Task: estimate the optB88-vdW//rev-vdW-DF2 result for AlH3(N(CH3)3) adsorbed on Al/Ni-terminated NiAl(110) precovered with 0.6 iPr-amd per nm² (1.64 nm² cell, iPr-amd: N,N'-diisopropylacetamidinate) (remark: the same calculation in rev-vdW-DF2 missed its lab check on clean surfaces).
Answer: binding energy to the surface (negative if bound) -1.83 eV